Computed values

With r²SCAN, we obtain for iodine on the tellurium site in ordered ScTe0.5Se0.5 in R3m (14.3% I) a lattice constant a of 3.900 Å, a lattice constant c of 20.74 Å, a mean distance from the doped site to its 6 nearest neighbours of 3.069 Å and a change in volume per atom of 0.411 %.
Calculations on Mg2Cu3P in P63/mmc with r²SCAN yield a lattice constant a of 4.979 Å, a lattice constant c of 7.734 Å, a density of 5.405 g/cm³, a mean distance to the nearest neighbour of 2.550 Å and a shortest distance between two atoms of 2.423 Å.
With r2SCAN+D3(BJ), we obtain for ordered GaTe0.375Se0.625 in Cm a lattice constant a of 16.56 Å, a lattice constant b of 3.885 Å and a lattice constant c of 13.41 Å.
With r²SCAN, we obtain for germanium on the carbon site in discandium carbide (Sc2C) in P-3m1 (11.1% Ge) a lattice constant a of 3.384 Å, a lattice constant c of 5.700 Å, a mean distance from the doped site to its 6 nearest neighbours of 2.558 Å and a change in volume per atom of 4.464 %.
With r²SCAN, we obtain for SrNi11AuB6 in Cm a lattice constant a of 7.444 Å, a lattice constant b of 9.745 Å and a lattice constant c of 6.047 Å.
With r2SCAN+D3(BJ), we obtain for iodine on the selenium site (next to 3 Ge) in SnGeS2Se2 in P3m1 (1 in 8) a lattice constant a of 3.648 Å, a lattice constant c of 12.42 Å, a mean distance from the doped site to its 3 nearest neighbours of 2.936 Å and a change in volume per atom of 3.893 %.
Calculations on zirconium on the tantalum site (site 2 of 2) in K2BaTa3O9 in P-3m1 (1 in 6) with r²SCAN yield a lattice constant a of 5.725 Å, a lattice constant c of 7.016 Å, a mean distance from the doped site to its 6 nearest neighbours of 2.101 Å and a change in volume per atom of 1.724 %.
With r²SCAN, we obtain for tungsten on the molybdenum site in ZrMo2B4 in C2/m (1 in 10) a lattice constant a of 4.543 Å, a lattice constant b of 13.92 Å, a lattice constant c of 3.132 Å, a mean distance from the doped site to its 7 nearest neighbours of 2.373 Å and a change in volume per atom of -0.004 %.
Calculations on selenium on the titanium site in ilmenite-type zinc metatitanate in R-3 (1 in 8) with r²SCAN yield a lattice constant a of 5.092 Å, a lattice constant c of 14.04 Å, a mean distance from the doped site to its 6 nearest neighbours of 2.108 Å and a change in volume per atom of 1.473 %.
Calculations on Pd4Zn2GaSn in P4/mmm with r²SCAN yield a lattice constant a of 4.320 Å and a lattice constant c of 6.456 Å.
Calculations on manganese on the ruthenium site (16-fold site) in Cr9Ru4 in R-3m (1 in 16) with r²SCAN (remark: doubtful) yield a lattice constant a of 4.656 Å, a lattice constant c of 25.59 Å, a mean distance from the doped site to its 16 nearest neighbours of 2.768 Å and a change in volume per atom of 1.603 %.
Calculations on NbVMo6 in Amm2 with r²SCAN yield a lattice constant a of 4.450 Å, a lattice constant b of 6.301 Å and a lattice constant c of 8.891 Å.
With r²SCAN, we obtain for Pt substituting for Co in Co2CuAl2 in R-3m (1 in 14) a lattice constant a of 2.687 Å, a lattice constant c of 30.70 Å, a mean distance from the doped site to its 12 nearest neighbours of 2.644 Å and a change in volume per atom of 1.394 %.
Calculations on molybdenum on the indium site (site 1 of 3) in In7Te10 in R32 (1 in 14) with r²SCAN yield a lattice constant a of 15.27 Å, a lattice constant c of 19.06 Å and a change in volume per atom of -0.747 %.
Calculations on scandium on the hafnium site in CsRbAg2HfSe4 in P2 (1 in 4) with r²SCAN yield a lattice constant a of 6.299 Å, a lattice constant b of 6.284 Å, a lattice constant c of 7.710 Å, a mean distance from the doped site to its 4 nearest neighbours of 2.567 Å and a change in volume per atom of -0.266 %.
Calculations on KH2N in P21212 with HSE yield a lattice constant a of 4.614 Å, a lattice constant b of 5.480 Å and a lattice constant c of 4.309 Å.
Calculations on indium on the calcium site in CaB2C2 in I4/mcm (1 in 8) with r²SCAN yield a lattice constant a of 5.343 Å, a lattice constant c of 7.435 Å, a mean distance from the doped site to its 16 nearest neighbours of 2.780 Å and a change in volume per atom of 0.478 %.
With HSE, we obtain for sulfur on the oxygen site (next to 1 Sn) in calcium tin oxide (CaSnO3) in P21/c (1 in 24) a lattice constant a of 6.584 Å, a lattice constant b of 5.499 Å, a lattice constant c of 7.357 Å, a mean distance from the doped site to its nearest neighbour of 2.337 Å and a change in volume per atom of 2.781 %.
With r²SCAN, we obtain for zinc on the aluminum site in Sr3ZrAl2O9 in P-3m1 (1 in 4) a lattice constant a of 5.540 Å, a lattice constant c of 6.880 Å, a mean distance from the doped site to its 6 nearest neighbours of 1.991 Å and a change in volume per atom of 1.788 %.
Calculations on tin on the vanadium site in tetragonal rutile vanadium dioxide (1 in 8) with r²SCAN yield a lattice constant a of 4.552 Å, a lattice constant c of 2.905 Å, a mean distance from the doped site to its 6 nearest neighbours of 2.045 Å and a change in volume per atom of 3.209 %.
Calculations on phosphorus on the selenium site (site 4 of 4) in ZrSnSe4 in Cmc21 (1 in 24) with r2SCAN+D3(BJ) yield a lattice constant a of 3.809 Å, a lattice constant b of 15.29 Å, a lattice constant c of 10.83 Å, a mean distance from the doped site to its nearest neighbour of 2.272 Å and a change in volume per atom of -0.868 %.
Calculations on TiIn2 in Cmmm with r²SCAN yield a lattice constant a of 4.261 Å, a lattice constant b of 13.12 Å, a lattice constant c of 4.342 Å, a density of 7.591 g/cm³, a mean distance to the nearest neighbour of 2.945 Å and a shortest distance between two atoms of 2.881 Å.
With GGA-PBEsol, we obtain for Sb substituting for Se (site 2 of 4) in AgBSe2 in P1 (1 in 16) a lattice constant a of 4.443 Å, a lattice constant b of 7.266 Å, a lattice constant c of 7.271 Å, a mean distance from the doped site to its 2 nearest neighbours of 2.235 Å and a change in volume per atom of -0.403 %.
With r²SCAN, we obtain for MgZr2Mo in P4/mmm a lattice constant a of 3.438 Å, a lattice constant c of 6.983 Å, a density of 6.090 g/cm³, a mean distance to the nearest neighbour of 2.934 Å and a shortest distance between two atoms of 2.869 Å.